Computed values

According to r2SCAN, pyrite-type NiAs2 (space group Pa-3) has a formation energy of -0.26 eV per atom.

At the Boltzmann equation in PBEsol level, Ag2ZnSnTe4 (space group I-4) (temperature: 300) (remark: without scattering by electrons) shows a mean lattice thermal conductivity at 300 K by the Boltzmann equation in PBEsol of 2.26 W/(m K), a lattice thermal conductivity in its worst direction at 300 K by the Boltzmann equation in PBEsol of 2.22 W/(m K) and a ratio of the best direction's lattice thermal conductivity to the worst's at 300 K by the Boltzmann equation in PBEsol of 1.02.